First-principles data

formula, space group, system, method, remark, result, experiment
D022 titanium trialuminide, -, -, "r²SCAN+DMFT at 600 K with a fixed double counting, paramagnetic", -, band gap of the paramagnetic state from DMFT 0.0 eV; m*/m_band (DMFT) 1.10; largest unscreened (instantaneous) local moment along one axis within DMFT 1.65 μ_B; maximum single-axis long-lived local moment of the paramagnetic phase from DMFT 0.10 μ_B, "TiAl3 (phase not stated): band gap 0 eV (metallic, no gap)"
Sn3Sb2Se3, "Pm-3m, No. 221", (210)-oriented surface, r²SCAN+rVV10, -, surface energy 0.44 J/m², -
Ag2HgGeTe4, "I-42m, No. 121", (001)-oriented surface, r²SCAN+D4, -, surface energy 0.31 J/m², -
Fe2SiO4(PO4), "Pmma, No. 51", -, r²SCAN+U, -, density ρ 3.87 g/cc; E_hull (compound itself excluded from the hull) 137 meV atom⁻¹; density of states at the Fermi level 0.16 per eV per atom, -
Ag3ScZrTe5, "P21/m, No. 11", -, r²SCAN, -, density ρ 6.77 g/cc; E_hull (compound itself excluded from the hull) 31 meV atom⁻¹; cohesive energy of the solid 3.66 eV/atom, -
NbMn3C, "P4/nmm, No. 129", -, r²SCAN, the magnetic order is undecided, magnetic moment per atom 0.00 Bohr magnetons per atom, -
InSe, R-3, (12-30) surface, r²SCAN+rVV10, may be polar, surface energy 0.43 J/m², -
K5Ag4TbAu4F32, "P4, No. 75", (111)-oriented surface, r²SCAN, -, surface energy 0.29 J/m², -
Cu4Si3, "P-3m1, No. 164", -, r²SCAN, -, volume 14.1 Å3/atom, -
SrCaMoO5, P21/c, -, r²SCAN, -, E_form -2.81 eV/atom, -
Y2ZrS5, Pmc21, no spin, r²SCAN+rVV10, -, density ρ 4.35 g/cc; cohesive energy of the solid 5.92 eV/atom, -
Er2MoO5, "P42/m, No. 84", -, r²SCAN, -, K_0 175 GPa, -
LaCu2Au4, "P63/mcm, No. 193", -, r²SCAN, -, magnetic moment per atom 0.00 Bohr magnetons per atom, -
Ca2MnAl3, "P63/mmc, No. 194", -, "PBEsol+DMFT at 600 K with a fixed double counting, paramagnetic", -, band gap of the paramagnetic state from DMFT 0.0 eV; largest unscreened (instantaneous) local moment along one axis within DMFT 3.47 μ_B; maximum single-axis long-lived local moment of the paramagnetic phase from DMFT 3.28 μ_B, -
Mg2Si3Te4S4, "I-42m, No. 121", -, r²SCAN+rVV10, -, magnetic moment per atom 0.00 Bohr magnetons per atom, -
SrMgH4, "Cmc21, No. 36", -, r²SCAN, -, volume 12.4 Å3/atom, -
RhOSe, "F-43m, No. 216", -, r²SCAN+rVV10, -, E_form -0.45 eV/atom, -
PrEuTiO4, "P21/c, No. 14", -, r²SCAN+U, -, density ρ 6.91 g/cc; E_hull (compound itself excluded from the hull) 38 meV atom⁻¹; density of states at the Fermi level 0.24 per eV per atom, -
PtOF2, Cc, -, r²SCAN+rVV10, -, magnetic moment per atom 0.00 Bohr magnetons per atom, -
In2Ge, "P21/m, No. 11", -, PBEsol, -, volume 25.2 Å3/atom, -
Bi2FeMoO7, "P41, No. 76", -, r²SCAN+rVV10, -, density ρ 7.87 g/cc; E_hull (compound itself excluded from the hull) 73 meV atom⁻¹; cohesive energy of the solid 4.93 eV/atom, -
TaSb7Se13, "R3m, No. 160", -, r²SCAN+rVV10, -, density ρ 5.05 g/cc; E_hull (compound itself excluded from the hull) 113 meV atom⁻¹; cohesive energy of the solid 3.27 eV/atom, -
KCu2Cl4F, "P21/c, No. 14", -, r²SCAN+rVV10, -, density ρ 3.18 g/cc; E_hull (compound itself excluded from the hull) 30 meV atom⁻¹; cohesive energy of the solid 3.29 eV/atom, -
1T'-tungsten(IV) sulfide, "P21/m, No. 11", -, r²SCAN+rVV10, -, density ρ 7.39 g/cc; cohesive energy of the solid 5.58 eV/atom; density of states at the Fermi level 0.304 per eV per atom, "WS2 (P63/mmc): cohesive energy 5.71 eV per atom (heats of formation); WS2 (hexagonal, P63/mmc): density 7.5 g/cm³ (298 K)"
CuTeCl, Ibca, -, optB86b-vdW, -, volume 25.0 Å3/atom, -
TiW2Mn4B4, "I4/mmm, No. 139", -, r²SCAN, -, volume 10.4 Å3/atom, -
chalcopyrite cadmium germanium diarsenide, -, -, r²SCAN+rVV10, -, volume 24.9 Å3/atom, -
Cr2CN, "P63/mmc, No. 194", (10-11)-oriented surface, r²SCAN, -, surface energy 2.00 J/m², -
lithium bismuthate (LiBiO3), "Pccn, No. 56", -, r²SCAN+rVV10, -, density ρ 7.57 g/cc; E_hull (compound itself excluded from the hull) -6 meV atom⁻¹; cohesive energy of the solid 3.94 eV/atom, -
SrYAuTe3, "Cmcm, No. 63", -, r²SCAN+rVV10, -, density ρ 6.95 g/cc; cohesive energy of the solid 4.32 eV/atom, -
Zr3CO4, P21/m, -, r²SCAN+rVV10, -, volume 12.0 Å3/atom, -
Zr5Pt3C, "P63/mcm, No. 193", (10-10)-oriented surface, r²SCAN, -, electron work function 4.25 eV, -